| crystal | theory | result |
|---|---|---|
| In0.75Al0.25As0.3125P0.125Sb0.5625/Zn0.3125Mg0.6875Te on MgSe0.1875Te0.8125(110) | HSE06 + spin-orbit coupling | E$_v$(In$_{0.75}$Al$_{0.25}$As$_{0.3125}$P$_{0.125}$Sb$_{0.5625}$) - E$_v$(Zn$_{0.3125}$Mg$_{0.6875}$Te) 1.04 eV; calculated band gap E$_g$ of In$_{0.75}$Al$_{0.25}$As$_{0.3125}$P$_{0.125}$Sb$_{0.5625}$ 0.211 eV; calculated band gap E$_g$ of Zn$_{0.3125}$Mg$_{0.6875}$Te 2.53 eV |
| Pm$\bar{3}$n W(100) grown on P6$_3$mc ZnO(10$\bar{1}$0) | r2SCAN+rVV10 | minimum atom–atom distance between film and substrate 1.88 Å; dipole-induced potential shift at the interface -0.148 eV |